First-principles data

| formula | theory | remark | result |
|---|---|---|---|
| interface between Ta₃V and amorphous zirconia | r2SCAN with HSE06 band edges | a learned potential made the glass; doubtful | Schottky barrier height for holes 3.86 eV |
| P63/mmc WB2(0001) on Fm-3m PtSn2(111) | r2SCAN+rVV10 | - | ideal work of separation 2.60 J/m^2; d_min (film–substrate) 2.66 Å; contact potential difference 0.59 eV |
| 2D heterostructure In2Se3-oct/platinum dioxide | r2SCAN+rVV10 with HSE06 band edges | - | conduction band offset ΔE_c (positive if lower in PtO₂) -0.718 eV |
| hexagonal chromium aluminum carbide (0001) on tetragonal Si₃Ge(110) [diamond structure (100)] | r2SCAN+rVV10 | this method failed a lab check: work of separation | ideal work of separation 3.97 J/m^2 |
| tetragonal Si₃Ge(112) [diamond structure (110)]/tetragonal AlInP₂(112) [zincblende (110)] heterointerface | r2SCAN+rVV10 with HSE06 band edges | not checked against measurements | valence band offset ΔE_v (positive if lower in AlInP₂) 0.73 eV; conduction band offset ΔE_c (positive if lower in AlInP₂) -0.63 eV |
| cubic titanium carbide (100) on orthorhombic potassium trisulfide (110) | r2SCAN+rVV10 | this method failed a lab check: work of separation | ideal work of separation 0.43 J/m^2 |
| WIr on ZnO(10-10) | r2SCAN with HSE06 band edges | this method failed its lab check | Schottky barrier height for electrons 0.04 eV; Schottky barrier height for holes 2.46 eV |
| largely disordered BaLa on amorphous ZrO2 | DFT (r2SCAN) | a learned potential made the glass; this method failed its lab check | effective gate work function φ_m,eff 3.585 eV |